DFT results

At the PBE level, AlCu intermetallic (R-3m) (remark: doubtful: the k-mesh, or the interpolation on it, may be too coarse) shows an average DOS within approximately ±0.4 eV of the Fermi level of 0.319 states/eV per atom.
At the r²SCAN level, neutral C_i in ordered Sn0.5Ge0.5 (Fmmm) (+3% biaxial strain in the (001) plane, 36-atom supercell) shows an average DOS within approximately ±0.4 eV of the Fermi level of 0.389 states/eV per atom.
According to PBE+D3(BJ), the niobium tungsten molybdenum sulfide NbWMo2S8 (P3m1) has an average DOS within approximately ±0.4 eV of the Fermi level of 0.188 states/eV per atom.
At the rev-vdW-DF2 level, neutral Mo_Se in MoOSe (P2_13) (supercell of 24 atoms) (remark: doubtful: the average over energy may be far from the value at the Fermi level itself, and can even change the other way) shows an average DOS within approximately ±0.4 eV of the Fermi level of 0.800 states/eV per atom.
At the LDA level, W2NiCuAl4 intermetallic (P4/mmm) shows an average DOS within approximately ±0.4 eV of the Fermi level of 0.750 states/eV per atom.
At the LDA level, Ga_Nb in niobium carbide NbC (F-43m) (1 out of 16) shows an average DOS within approximately ±0.4 eV of the Fermi level of 0.501 states/eV per atom.
According to PBEsol, neutral O_i in Y2PtZn intermetallic (P4/mmm) (supercell of 32 atoms) has an average DOS within approximately ±0.4 eV of the Fermi level of 0.593 states/eV per atom.
According to PBEsol, AuInSn (Amm2) has an average DOS within approximately ±0.4 eV of the Fermi level of 0.379 states/eV per atom.